Computed values

[rev-vdW-DF2] AlH3(NMe3) adsorbed on Ru(0001), with a quarter layer of O in hcp hollows (2×2), molecular adsorption, coverage 0.99 nm⁻² (remark: at best metastable, as a reacted form is lower in r2SCAN+rVV10): shortest adsorbate–surface H–Ru distance = 1.69 angstrom